Simulation summary

| Formula | Case | Method | Remark | Core-level Zn 2p3/2 binding-energy shift (relative to the substrate's own line) [eV] | Initial-state part of the Zn 2p3/2 shift (relative to the substrate's own line) [eV] | Final-state (screening) part of the Zn 2p3/2 shift (relative to the substrate's own line) [eV] |
|---|---|---|---|---|---|---|
| fluorinated wurtzite-phase ZnO(10-10) carrying 11.9 F/nm² | surface Zn atom (bonded to 3 O, and to F of the adsorbate; 2.6 Å below the adsorbate-free surface's top heavy atom) beside reacted HF (split into F (on Zn) and H (on O)), coverage 0.75 per nm² | r²SCAN ΔSCF on r²SCAN+rVV10 geometries | its lab check passed, but had no case like this; the surface is metastable, as it has a lower form; other products may be lower | 0.09 | -0.19 | 0.28 |